Task: estimate the DFT-r2SCAN result for As_N (site 1 of 3) in Hf5N5Sc in P-1 (1 out of 15).
Answer: density of states within about 0.4 eV of the Fermi level 0.309 states/eV per atom

Task: estimate the r²SCAN+rVV10+SOC result for Ta4Nb3WIr2 in Amm2.
Answer: density of states within about 0.4 eV of the Fermi level 0.592 states/eV per atom

Task: estimate the DFT-HSE06 result for Pd7Cu4Ga in P-3m1.
Answer: density of states within about 0.4 eV of the Fermi level 0.280 states/eV per atom

Task: estimate the HISS result for Si_Ta⁰ (9-fold site) in Ta2Si (ditantalum silicide) in Pnma (supercell of 24 atoms).
Answer: density of states within about 0.4 eV of the Fermi level 0.279 states/eV per atom

Q: What does optPBE-vdW give for Ga_Al (next to 6 Al and 4 Ni) in Al7CaNi5 in C2 (1 out of 14)?
A: The density of states within about 0.4 eV of the Fermi level is 0.479 states/eV per atom.

Task: estimate the DFT-r2SCAN result for MnPd12Sb3 in P4/mmm.
Answer: density of states within about 0.4 eV of the Fermi level 0.398 states/eV per atom, spin polarisation near the Fermi level -4.64 % and largest spin moment on one atom 4.200 μB

Q: What does DFT-r2SCAN give for P_As⁰ (site 1 of 2) in As3PS2Sc6 in C2/m (supercell of 36 atoms)?
A: The density of states within about 0.4 eV of the Fermi level is 0.298 states/eV per atom.

Q: What does DFT-PBEsol give for Mn_Mg (4-fold site) in β′-Mg9Si5 (1 out of 18)?
A: The density of states within about 0.4 eV of the Fermi level is 0.219 states/eV per atom, the spin polarisation near the Fermi level is -16.41 %, the net spin moment of the cell is 4.51 μB and the largest spin moment on one atom is 3.465 μB.

Q: What does EV93 give for V_Se⁰ in a sheet of ordered LaSe0.5S0.5Te2 (supercell of 32 atoms)?
A: The density of states within about 0.4 eV of the Fermi level is 0.246 states/eV per atom.

Q: What does DFT-r2SCAN give for Rh_Ti (15-fold site) in Ge3Ti5 in P6_3/mcm (1 out of 20)?
A: The density of states within about 0.4 eV of the Fermi level is 0.717 states/eV per atom.

Task: estimate the TPSS result for P_Se (site 2 of 4) in Mo3NbSe8 in P-6m2 (1 out of 24).
Answer: density of states within about 0.4 eV of the Fermi level 0.323 states/eV per atom

Task: estimate the OFR2 result for I_Te in As3Sc4Te in Cmmm (1 out of 4).
Answer: density of states within about 0.4 eV of the Fermi level 0.343 states/eV per atom

Task: estimate the SOGGA result for Ba_i⁰ in AlBa2PPt6 in R-3m (supercell of 30 atoms).
Answer: density of states within about 0.4 eV of the Fermi level 0.350 states/eV per atom

Q: What does DFT-r2SCAN give for Ba5Mg4Au4 in P-1?
A: The density of states within about 0.4 eV of the Fermi level is 0.711 states/eV per atom.

Task: estimate the DFT-PBEsol result for BaIrP2Rh in I-4m2.
Answer: density of states within about 0.4 eV of the Fermi level 0.521 states/eV per atom

Task: estimate the SG4 result for Ag3Cu3Sc4 in Amm2.
Answer: density of states within about 0.4 eV of the Fermi level 0.674 states/eV per atom and energy of mixing from Sc2Ag3 and Sc2Cu3 in the I4/mmm structure 24.87 meV/atom

Q: What does HSE06+D3(BJ) give for S8TaZr3 in R-3m?
A: The density of states within about 0.4 eV of the Fermi level is 0.263 states/eV per atom.

Task: estimate the DFT-r2SCAN result for Ag2CuAl in P4mm.
Answer: density of states within about 0.4 eV of the Fermi level 0.243 states/eV per atom

Task: estimate the optB88-vdW result for AlC2Zr3 MAX phase in P6_3/mmc.
Answer: density of states within about 0.4 eV of the Fermi level 0.324 states/eV per atom

Q: What does r²SCAN+rVV10 give for Au_Ni in NiPRh in P4/nmm (1 out of 8)?
A: The density of states within about 0.4 eV of the Fermi level is 0.232 states/eV per atom.

Task: estimate the DFT (LDA) result for Ge_Si (site 4 of 4) in IrPdPt2Si4 in Pm (6.25% Ge-doped).
Answer: density of states within about 0.4 eV of the Fermi level 0.242 states/eV per atom

Q: What does rev-vdW-DF2 give for In substituting for Bi in NiBiTe in P3m1 (1 in 9)?
A: The density of states within about 0.4 eV of the Fermi level is 0.531 states/eV per atom.

Q: What does DFT (LDA) give for an atomically thin sheet of NiS6Ta2 (remark: doubtful)?
A: The density of states within about 0.4 eV of the Fermi level is 0.185 states/eV per atom.

Q: What does HISS give for Pd substituting for Ni (12-fold site) in MgNi3 in P-4m2 (5.56% Pd)?
A: The density of states within about 0.4 eV of the Fermi level is 0.525 states/eV per atom.